DFT results

Compound & Case & Functional & Remark & Result \\
\hline
low-density amorphous SiO2 network & one CO2 molecule, bottleneck of one cell, ring = 9 Si + 9 O, d(bottleneck center–nearest atom) = 2.83 Å in the unperturbed host, guest–host d_min = 2.89 Å for C···O & r2SCAN on r2SCAN+rVV10 geometries & not checked against measurements; the glass is a bond-switching model & energy barrier for permeation from the gas phase to the highest saddle point on the most favourable path through the glass 0.02 eV; ETS − E_min for diffusion (TS: highest point of the easiest path through the glass, min: lowest-energy site) 0.22 eV \\
porous OSG (SiCOH) with CH3/Si = 2/3 (Si27C18O45H54 cell) & one NH3 molecule, at the bottleneck in one periodic cell, closest contact 2.60 Å between N of the gas and H of the glass, opening centred 2.65 Å from the nearest atom of the undisturbed structure & r2SCAN on r2SCAN+rVV10 geometries & not checked against measurements; the glass is a bond-switching model & energy barrier for permeation from the gas phase to the highest saddle point on the most favourable path through the glass -0.13 eV; ETS − E_min for diffusion (TS: highest point of the easiest path through the glass, min: lowest-energy site) 0.09 eV \\
PSG with a 1:8 P:Si atomic ratio (modeled as Si32P4O74) & one H2O molecule, passing through a ring of 7 Si, 2 P and 9 O at one periodic cell's bottleneck, centred 2.13 Å from the nearest atom of the undisturbed structure, closest contact 1.72 Å between H of the gas and O of the glass & rev-vdW-DF2 on r2SCAN+rVV10 geometries & not checked against measurements; the glass is a bond-switching model & energy barrier for permeation from the gas phase to the highest saddle point on the most favourable path through the glass 0.07 eV; ETS − E_min for diffusion (TS: highest point of the easiest path through the glass, min: lowest-energy site) 0.55 eV \\
amorphous SiOₓ with x = 1.75 (modelled as Si40O70) & one H2 molecule, at one cell's bottleneck, in a ring of 8 Si and 7 O atoms, centred 2.19 Å from the nearest atom of the undisturbed glass, closest contact H to O 2.22 Å & r2SCAN+rVV10 & not checked against measurements; the glass is a bond-switching model & energy barrier for permeation from the gas phase to the highest saddle point on the most favourable path through the glass 0.38 eV; ETS − E_min for diffusion (TS: highest point of the easiest path through the glass, min: lowest-energy site) 0.52 eV; change in the permeation barrier due to zero-point motion 0.11 eV \\
amorphous sp²-bonded BN & one Ne atom, at one cell's bottleneck, in a ring of 6 B and 6 N atoms, centred 1.88 Å from the nearest atom of the undisturbed glass, closest contact Ne to B 2.17 Å & rev-vdW-DF2 on r2SCAN+rVV10 geometries & not checked against measurements; the glass is a bond-switching model & energy barrier for permeation from the gas phase to the highest saddle point on the most favourable path through the glass 3.07 eV \\
Si4O5N2 with an amorphous structure & one Cl2 molecule & PBE0-D3(BJ) on r2SCAN+rVV10 geometries & not checked against measurements; a learned potential made the glass; for the intact gas, which may also react with the glass & median permeation barrier over 5 cells (highest point on the lowest-barrier path through the glass, relative to the free gas) 2.57 eV; energy barrier for diffusion along the easiest path through the glass (highest point minus lowest-energy site, median of 5 supercells) 3.05 eV \\
fluorosilicate glass (SiOF) with 7% F (modelled as Si36F8O68) & one Kr atom, at one cell's bottleneck, in a ring of 8 Si and 8 O atoms, centred 2.41 Å from the nearest atom of the undisturbed glass, closest contact Kr to O 2.83 Å & rev-vdW-DF2 on r2SCAN+rVV10 geometries & not checked against measurements; the glass is a bond-switching model & energy barrier for permeation from the gas phase to the highest saddle point on the most favourable path through the glass 0.79 eV; ETS − E_min for diffusion (TS: highest point of the easiest path through the glass, min: lowest-energy site) 1.07 eV \\
organosilicate glass (SiCOH) with CH2 as a quarter of its bridges (modelled as Si32C16O48H32) & one triplet O2 molecule & PBE0-D3(BJ) on r2SCAN+rVV10 geometries & not checked against measurements; the glass is a bond-switching model; the search can miss sites where the gas takes an electron or reacts & median permeation barrier over 5 cells (highest point on the lowest-barrier path through the glass, relative to the free gas) 0.51 eV; energy barrier for diffusion along the easiest path through the glass (highest point minus lowest-energy site, median of 5 supercells) 0.73 eV \\
hydrogenated amorphous silicon, with 10% H (modelled as H12Si108) & one H2 molecule, at one cell's bottleneck, centred 2.23 Å from the nearest atom of the undisturbed glass, closest contact H to Si 2.25 Å & PBE0-D3(BJ) on r2SCAN+rVV10 geometries & not checked against measurements; a learned potential made the glass; for the intact gas, which may also react with the glass; the gas only turns or shifts at the saddle; the barrier is only a lower bound for its path & energy barrier for permeation from the gas phase to the highest saddle point on the most favourable path through the glass 1.28 eV; ETS − E_min for diffusion (TS: highest point of the easiest path through the glass, min: lowest-energy site) 1.04 eV \\
amorphous HfO2 & one Ar atom, at one cell's bottleneck, in a ring of 5 Hf and 5 O atoms, centred 1.59 Å from the nearest atom of the undisturbed glass, closest contact Ar to O 2.48 Å & r2SCAN on r2SCAN+rVV10 geometries & not checked against measurements; a learned potential made the glass; bonds of the glass change; a lower path may be missing & energy barrier for permeation from the gas phase to the highest saddle point on the most favourable path through the glass 5.70 eV; ETS − E_min for diffusion (TS: highest point of the easiest path through the glass, min: lowest-energy site) 3.22 eV \\
Si3N4 with an amorphous structure & one Kr atom, bottleneck of one cell, ring = 7 Si + 7 N, d(bottleneck center–nearest atom) = 1.59 Å in the unperturbed host, guest–host d_min = 2.48 Å for Kr···N & r2SCAN+rVV10 & not checked against measurements; a learned potential made the glass; bonds of the glass change & energy barrier for permeation from the gas phase to the highest saddle point on the most favourable path through the glass 9.62 eV; ETS − E_min for diffusion (TS: highest point of the easiest path through the glass, min: lowest-energy site) 7.76 eV; change in the permeation barrier due to zero-point motion 0.02 eV \\
silicon oxycarbide (amorphous, 9 at% C, 0 at% H, model formula Si42C10O64) & one Cl2 molecule, passing through a ring of 12 Si, 2 C and 10 O at one periodic cell's bottleneck, centred 2.88 Å from the nearest atom of the undisturbed structure, closest contact 2.93 Å between Cl of the gas and O of the glass & PBE0-D3(BJ) on r2SCAN+rVV10 geometries & not checked against measurements; the glass is a bond-switching model; for the intact gas, which may also react with the glass; the top is approximate, as no saddle converged & energy barrier for permeation from the gas phase to the highest saddle point on the most favourable path through the glass -0.21 eV; ETS − E_min for diffusion (TS: highest point of the easiest path through the glass, min: lowest-energy site) 0.37 eV \\
amorphous organosilicate dielectric (SiCOH) containing one -CH3 group per silicon atom (simulated as Si22C22O33H66) & one H2O molecule & r2SCAN+rVV10 & not checked against measurements; the glass is a bond-switching model; in some cells a lower path may be missing & median permeation barrier over 5 cells (highest point on the lowest-barrier path through the glass, relative to the free gas) -0.14 eV; zero-point-corrected permeation barrier (maximum along the most favorable pathway through the glass, referenced to the isolated gas-phase species, median of 5 simulation cells) -0.07 eV; energy barrier for diffusion along the easiest path through the glass (highest point minus lowest-energy site, median of 5 supercells) 0.42 eV; E_diff incl. ZPE (top of easiest path through the glass vs. lowest site, median of 5 cells) 0.42 eV \\
SiOCN glass (H atomic fraction 11%, model stoichiometry Si40O40N18C10H14) & one CO2 molecule, at one cell's bottleneck, in a ring of 8 Si, 2 C, 1 N and 5 O atoms, centred 1.86 Å from the nearest atom of the undisturbed glass, closest contact C to H 2.35 Å & r2SCAN+rVV10 & not checked against measurements; the glass is a bond-switching model; for the intact gas, which may also react with the glass & energy barrier for permeation from the gas phase to the highest saddle point on the most favourable path through the glass 1.02 eV; ETS − E_min for diffusion (TS: highest point of the easiest path through the glass, min: lowest-energy site) 1.63 eV; change in the permeation barrier due to zero-point motion 0.04 eV \\
organosilicate glass (SiCOH) with one methyl group to three Si (modelled as Si30C10O55H30) & one HF molecule, at one cell's bottleneck, centred 2.5 Å from the nearest atom of the undisturbed glass, closest contact H to O 2.26 Å & rev-vdW-DF2 on r2SCAN+rVV10 geometries & not checked against measurements; the glass is a bond-switching model; a lower path may be missing & energy barrier for permeation from the gas phase to the highest saddle point on the most favourable path through the glass -0.21 eV; ETS − E_min for diffusion (TS: highest point of the easiest path through the glass, min: lowest-energy site) 0.31 eV \\
hydrogenated amorphous SiCN with 21 atomic percent hydrogen (simulated as Si46N32C26H28) & one HCl molecule, bottleneck in one amorphous cell, ringed by 11 Si, 5 C and 6 N atoms, centred 1.77 Å from the closest atom of the unperturbed matrix, shortest contact d(H–H) = 1.42 Å & PBE0-D3(BJ) on r2SCAN+rVV10 geometries & not checked against measurements; the glass is a bond-switching model; for the intact gas, which may also react with the glass & energy barrier for permeation from the gas phase to the highest saddle point on the most favourable path through the glass 0.74 eV \\